Calculated properties

## Ba1 Cu1 Ga1 Ge2 [I-4m2]
r2SCAN+SOC results
DOS near E<sub>F</sub> (about ±0.2 eV): 0.230 states/eV per atom

## Ta3Nb4 [I4/mmm]
r2SCAN+SOC results
DOS near E<sub>F</sub> (about ±0.2 eV): 1.424 states/eV per atom

## copper dialuminide [Cmcm]
LDA (VWN) results
DOS near E<sub>F</sub> (about ±0.2 eV): 0.336 states/eV per atom

## Mo1 P4 Ta1 Zr2 [Pmm2], cell parameters taken from TaNb<sub>2</sub>MoP<sub>4</sub>
LDA results
DOS near E<sub>F</sub> (about ±0.2 eV): 0.619 states/eV per atom

## Ge3 Sn1 [R-3m]
mTASK results
DOS near E<sub>F</sub> (about ±0.2 eV): 0.021 states/eV per atom

## Mg1 Pd1 Pt1 Sn1 [F-43m]
SCAN+rVV10 results
DOS near E<sub>F</sub> (about ±0.2 eV): 0.335 states/eV per atom
avg. Fermi velocity v<sub>F</sub>: 9.895 10⁵ m/s

## Ni5 Pt1 [P-6m2]
HSE06 results
remark: doubtful: the cell isn't fully relaxed
DOS near E<sub>F</sub> (about ±0.2 eV): 0.576 states/eV per atom
degree of spin polarisation around E<sub>F</sub>: -56.93 %
maximum local spin moment: 1.177 μB

## Mo2 Ru1 [Cmme]
HISS results
DOS near E<sub>F</sub> (about ±0.2 eV): 0.511 states/eV per atom

## Mo4 Nb2 Ta1 Ti1 [R-3m], cell parameters taken from TiTaW<sub>2</sub>Mo<sub>4</sub>
rVV10 results
DOS near E<sub>F</sub> (about ±0.2 eV): 0.895 states/eV per atom

## P1 Pd1 Sr1 [I4<sub>1</sub>md]
MS2 results
DOS near E<sub>F</sub> (about ±0.2 eV): 0.425 states/eV per atom

## Ni1 Si4 Ti1 [R-3m], uniaxial strain ∥ [11-20]: +0.75%
LDA results
DOS near E<sub>F</sub> (about ±0.2 eV): 0.361 states/eV per atom
strain energy per atom: 0.436 meV/atom
uniaxial stress (tension positive): 1.285 GPa

## BaSr2In [I4/mmm]
PBEsol results
DOS near E<sub>F</sub> (about ±0.2 eV): 0.933 states/eV per atom
shear modulus (VRH average): 10.15 GPa
Young's modulus E in the Hill approximation: 25.26 GPa
second-order elastic constant C<sub>11</sub>: 32.94 GPa
second-order elastic constant C<sub>12</sub>: 5.71 GPa
second-order elastic constant C<sub>13</sub>: 12.82 GPa

## Hf2NbC2 [R-3m]
optB88-vdW results
DOS near E<sub>F</sub> (about ±0.2 eV): 0.709 states/eV per atom

## Au1 Co2 In1 [P4/mmm]
LDA (VWN) results
DOS near E<sub>F</sub> (about ±0.2 eV): 1.308 states/eV per atom
avg. Fermi velocity v<sub>F</sub>: 1.754 10⁵ m/s
degree of spin polarisation around E<sub>F</sub>: -78.26 %
maximum local spin moment: 1.014 μB

## As3 In4 N1 [P3m1], 4.5 GPa
LDA results
DOS near E<sub>F</sub> (about ±0.2 eV): 0.101 states/eV per atom

## Al1 Au1 [Pnma]
vdW-DF results
DOS near E<sub>F</sub> (about ±0.2 eV): 0.270 states/eV per atom